DFT results

According to r²SCAN+rVV10, initially bare InP(110), after adsorbing 10.9 H per nm² (1.47 nm² cell) (remark: a rebuilt layer, which a real surface needn't reach) has a Q_Bader (mean, after modification) of surface In bonded to 1 added H of 0.85 e.

According to r²SCAN+rVV10, initially clean NiSi(010) (Pnma setting, b the shortest axis) after adsorption of 14.2 Br/nm² (1.13 nm² cell) (remark: a rebuilt layer, which a real surface needn't reach; the starting surface has a lower form) has a Q_Bader (mean, after modification) of surface Si bonded to 1 added Br of 0.87 e.